First-principles data

HSE06 hybrid DFT run on (001) perovskite NaUO₃ surface, terminated by 2 O over O, from the bulk band edges finished: ionization potential = 5.72 eV